Calculated properties

With PW6B95-D3(BJ)//ωB97X-D3(BJ), we obtain for the abstraction reaction NH2 + Rh(Me-amd)(CO)2 → NH3 + Rh(CH3NC(CH2)NCH3)(CO)2 (gas phase) (Me-amd: N,N'-dimethylacetamidinate) (remark: the same calculation in ωB97M-V missed its lab check on activation energies) a ΔH‡ (298 K, doublet path, vs. separated reactants) of 19.6 kJ mol⁻¹.